When ordered Hf$_{0.5}$Ti$_{0.5}$Si (P4/mmm) is calculated with DFT (PBEsol), the resistivity times mean free path, ρλ (in the basal plane) is 37.10 10⁻¹⁶ Ω m² and the resistivity times mean free path, ρλ (along c) is 34.42 10⁻¹⁶ Ω m².
We ran DFT (PBEsol) on ZrHfCO (P4/mmm) (keeping the HfZrCN lattice) and found that its resistivity times mean free path, ρλ (in the basal plane) is 8.675 10⁻¹⁶ Ω m² and its resistivity times mean free path, ρλ (along c) is 7.857 10⁻¹⁶ Ω m².
We ran BLYP on the Ni-Cu-Al compound NiCuAl$_{2}$ (P4/mmm) and found that its resistivity times mean free path, ρλ (in the basal plane) is 10.29 10⁻¹⁶ Ω m² and its resistivity times mean free path, ρλ (along c) is 12.55 10⁻¹⁶ Ω m².
When cadmium silicide (CdSi$_{2}$) (P-3m1) is calculated with DFT (r2SCAN), the resistivity times mean free path, ρλ (in the basal plane) is 15.90 10⁻¹⁶ Ω m² and the resistivity times mean free path, ρλ (along c) is 14.05 10⁻¹⁶ Ω m².
When the Ag-Mo compound AgMo (P4/nmm) is calculated with DFT (PBEsol), the resistivity times mean free path, ρλ (in the basal plane) is 8.888 10⁻¹⁶ Ω m² and the resistivity times mean free path, ρλ (along c) is 10.22 10⁻¹⁶ Ω m².
When the Ti-Al compound TiAl$_{2}$ (P-3m1) is calculated with DFT (r2SCAN), the resistivity times mean free path, ρλ (in the basal plane) is 7.213 10⁻¹⁶ Ω m² and the resistivity times mean free path, ρλ (along c) is 10.16 10⁻¹⁶ Ω m².
We ran DFT (PBEsol) on the Ga-Cu compound GaCu (P3m1) and found that its resistivity times mean free path, ρλ (in the basal plane) is 7.163 10⁻¹⁶ Ω m² and its resistivity times mean free path, ρλ (along c) is 8.502 10⁻¹⁶ Ω m².
We ran DFT (PBEsol) on osbornite (TiN) (uniaxially strained by +2.4% along [111]) and found that its resistivity times mean free path, ρλ (in the basal plane) is 5.848 10⁻¹⁶ Ω m², its resistivity times mean free path, ρλ (along c) is 6.322 10⁻¹⁶ Ω m², its energy relative to the unstrained cell is 6.863 meV/atom and its uniaxial stress, positive in tension is 9.998 GPa.